DFT results

Within LAK on r2SCAN geometries, an In atom (bonded to 6 O at 2.13 to 2.32 Å) in amorphous indium-zinc oxide (1:2 In:Zn) (defect-free, quenched sample 7) (remark: such values missed their lab check, which had only other elements; a learned potential made the glass) is found to have a quadrupole coupling C_Q of ¹¹⁵In of -155 MHz.

Within r2SCAN with semicore states, an In atom (bonded to 6 O at 2.13 to 2.24 Å) in amorphous indium gallium zinc oxide with an atomic ratio of In:Ga:Zn = 3:1:1 (defect-free, quenched sample 6) (remark: such values missed their lab check, which had only other elements; a learned potential made the glass) is found to have a quadrupole coupling C_Q of ¹¹⁵In of 153 MHz.

An In atom (bonded to 5 O and 1 H; to 5 O without the defect; 2.28 Å from the defect) at interstitial H (charge -1; as H on metal; nearest metals Ga at 1.6 Å, In at 2.3 Å, In at 2.9 Å, In at 3.5 Å and In at 3.6 Å) in amorphous indium-gallium oxide (2:1 In:Ga) was studied in HSE06 on r2SCAN geometries (remark: such values missed their lab check, which had only other elements; a learned potential made the glass; usually not the lowest form at this charge; includes a lasting rearrangement of the glass; the sign means little, as η is near 1), where its quadrupole coupling C_Q of ¹¹⁵In equals 293 MHz.

Within LAK on r2SCAN geometries, an In atom (bonded to 5 O and 1 H; to 6 O without the defect; 2.17 Å from the defect) at an O vacancy holding two H (charge 0; as two H on metals; the missing O was bonded to 4 In; nearest metals In at 2.0 Å, In at 2.2 Å, In at 2.3 Å, In at 2.4 Å and In at 3.3 Å) in In$_2$O$_3$ in the amorphous state (remark: such values missed their lab check, which had only other elements; a learned potential made the glass) is found to have a quadrupole coupling C_Q of ¹¹⁵In of 188 MHz.

Within LAK on r2SCAN geometries, an In atom (bonded to 6 O at 2.05 to 2.39 Å) in amorphous indium-zinc oxide (5:1 In:Zn) (defect-free, quenched sample 6) (remark: such values missed their lab check, which had only other elements; a learned potential made the glass) is found to have a quadrupole coupling C_Q of ¹¹⁵In of -154 MHz.

An In atom (bonded to 6 O; 2.60 Å from the defect) at interstitial H (charge +1; as a hydroxyl; nearest metals In at 2.4 Å, In at 2.6 Å, In at 2.6 Å, In at 2.8 Å and In at 2.9 Å) in amorphous indium-gallium oxide (3:1 In:Ga) was studied in r2SCAN meta-GGA (remark: such values missed their lab check, which had only other elements; a learned potential made the glass), where its quadrupole coupling C_Q of ¹¹⁵In equals -116 MHz and its field-gradient asymmetry η equals 0.86.

Within LAK on r2SCAN geometries, an In atom (bonded to 6 O; 3.46 Å from the defect) at an O vacancy (charge +2; the missing O was bonded to 3 In; nearest metals In at 2.4 Å, In at 2.5 Å, Zn at 2.8 Å, In at 3.2 Å and In at 3.4 Å) in amorphous In-Zn oxide (In:Zn = 2:1) (remark: such values missed their lab check, which had only other elements; a learned potential made the glass) is found to have a quadrupole coupling C_Q of ¹¹⁵In of -145 MHz.

Within r2SCAN with semicore states, an In atom (bonded to 5 O at 2.11 to 2.20 Å) in amorphous indium-zinc oxide (1:3 In:Zn) (defect-free, quenched sample 6) (remark: such values missed their lab check, which had only other elements; a learned potential made the glass) is found to have a quadrupole coupling C_Q of ¹¹⁵In of 194 MHz.

An In atom (bonded to 5 O; 2.60 Å from the defect) at interstitial H (charge +1; as a hydroxyl; nearest metals Ga at 2.5 Å, In at 2.6 Å, Ga at 2.6 Å, Ga at 2.7 Å and In at 2.8 Å) in amorphous indium-gallium oxide (1:1 In:Ga) was studied in LAK on r2SCAN geometries (remark: such values missed their lab check, which had only other elements; a learned potential made the glass; includes a lasting rearrangement of the glass), where its quadrupole coupling C_Q of ¹¹⁵In equals -146 MHz.

An In atom (bonded to 6 O; 3.79 Å from the defect) at an O vacancy holding one H (charge -1; as H on metal; the missing O was bonded to 3 Ga; nearest metals Ga at 1.7 Å, Ga at 2.0 Å, Ga at 2.2 Å, Ga at 3.0 Å and Zn at 3.3 Å) in amorphous InGaZnO$_4$ cooled from the melt at 3 K/ps was studied in LAK on r2SCAN geometries (remark: such values missed their lab check, which had only other elements; a learned potential made the glass; metals trap two of the electrons, and in HSE06 such forms are almost never as stable as charge +1), where its quadrupole coupling C_Q of ¹¹⁵In equals 211 MHz.